Crystal	Symmetry	Method	Bare conduction-electron plasma energy E$_{p}$ [eV]	Smallest principal Drude plasma energy ħω_p [eV]	Lowest volume plasmon energy E$_{p}$ [eV]	LSPR quality factor −ε′/ε″ (λ = 633 nm)	Solar absorptivity of the opaque material [%]	Visible light transmission (VLT) through a 10 nm film [%]
Fe$_{2}$Ni	Immm, #71	DFT-r2SCAN	6.83	6.56	12.30	0.09	34	20